Calculated properties

With r²SCAN on r²SCAN+rVV10 geometries, we obtain for a C atom (bonded to 3 H and N; one of 6 alike) of intact adsorbed HfCp(NMe2)3 on clean W(110) (θ = 0.88 nm⁻²) (remark: partly dissociated, with a bond stretched by over 18%; the hole is probably overscreened in this small cell; a charge-transfer final state, so the main line may lie higher) a screening electrons gained by the adsorbate with the core hole (Bader count, which overstates charge transfer) of 0.71.